r2SCAN ΔSCF predicts that B substituting for C adjacent to N substituting for C in 4H-silicon carbide (4H polytype, charge 0, on the C site with 4 Si at 1.89 Å and the C site with 4 Si at 1.88 to 1.90 Å, atom: B with 4 Si at 1.89 to 1.93 Å, part of the defect) (remark: such values missed their lab check, which had only other elements) has a core-level B 1s binding-energy shift (relative to B on Si's site at charge -1) of -3.46 eV, an initial-state part of the B 1s shift (relative to B on Si's site at charge -1) of -3.25 eV and a final-state (screening) part of the B 1s shift (relative to B on Si's site at charge -1) of -0.21 eV.

HSE06 ΔSCF on r2SCAN geometries predicts that B substituting for Si adjacent to a H interstitial defect in beta-silicon nitride (charge 0, atom: B with 3 N at 1.47 to 1.52 Å, part of the defect) (remark: such values missed their lab check, which had only other elements) has a core-level B 1s binding-energy shift (relative to B on Si's site at charge -1) of 0.71 eV.

PBEsol ΔSCF on r2SCAN geometries predicts that C substituting for N adjacent to a H interstitial defect in cubic boron nitride (charge 0, atom: B with 1 C at 1.56 Å and 3 N at 1.56 to 1.57 Å, 1.6 Å from the defect) (remark: such values missed their lab check, which had only other elements) has a core-level B 1s binding-energy shift (relative to the perfect crystal) of -0.89 eV.

r2SCAN ΔSCF on r2SCAN+rVV10 geometries gives a B atom (bonded to 3 H, and to 3 Ru of the surface) of intact adsorbed BH3 on Ru(0001), with a quarter layer of O in hcp hollows (2×2) (coverage 0.99 per nm²) (remark: not checked against measurements; at best metastable, as a reacted form is lower) a core-level B 1s binding-energy shift (relative to B bonded to 3 H in gaseous BH3, after adding the adsorbate-free surface's work function) of -4.32 eV, an initial-state part of the B 1s shift (relative to B bonded to 3 H in gaseous BH3, after adding the adsorbate-free surface's work function) of 0.71 eV and a final-state (screening) part of the B 1s shift (relative to B bonded to 3 H in gaseous BH3, after adding the adsorbate-free surface's work function) of -5.03 eV.

r2SCAN ΔSCF on r2SCAN+rVV10 geometries predicts that a B atom (in C6H19BHfN3O2; bonded to 2 O, and to O of the surface) of the adsorbed product of the step B-O-H* + Hf(NMe2)4 → B-O-Hf(NMe2)3* + HNMe2 (earlier: BCl3 binds at O-H and loses Cl as HCl, then H2O replaces the grafted group's Cl with OH, releasing HCl (twice)) on low-cristobalite SiO2 (101) facet terminated by single silanols at 4.9/nm² (at a coverage of 0.61/nm²) (remark: not checked against measurements; the product may have lower forms; less sure, as electrons probably drifted into a level that the hole pulls down) has a core-level B 1s binding-energy shift (relative to B bonded to 3 Cl in gaseous BCl3) of -1.69 eV and a final-state (screening) part of the B 1s shift (relative to B bonded to 3 Cl in gaseous BCl3) of -0.06 eV.

PBEsol ΔSCF on r2SCAN+rVV10 geometries gives a B atom (bonded to 3 Cl, and to N of the surface) of intact adsorbed BCl3 on AlN(0001) with 75% NH2 and 25% NH3 on the top-layer Al sites (at a coverage of 1.00/nm²) (remark: not checked against measurements; the slab has an unscreened polarization field) a core-level B 1s binding-energy shift (relative to B bonded to 3 Cl in gaseous BCl3) of -3.37 eV.

r2SCAN ΔSCF gives a B interstitial defect in c-silicon (charge +1, atom: B with 5 Si at 2.02 to 2.25 Å, part of the defect) (remark: such values missed their lab check, which had only other elements; one k-point can split like atoms by about 0.3 eV) a core-level B 1s binding-energy shift (relative to B on Si's site at charge -1) of 1.74 eV, an initial-state part of the B 1s shift (relative to B on Si's site at charge -1) of 1.88 eV and a final-state (screening) part of the B 1s shift (relative to B on Si's site at charge -1) of -0.14 eV.

HSE06 ΔSCF on r2SCAN geometries predicts that a B substitutional adjacent to a H interstitial defect in cubic carbon [Fd-3m, cubic] (charge 0, atom: B with 1 H at 1.19 Å and 4 C at 1.53 to 1.87 Å, part of the defect) (remark: such values missed their lab check, which had only other elements) has a core-level B 1s binding-energy shift (relative to B on C's site at charge -1) of 2.82 eV.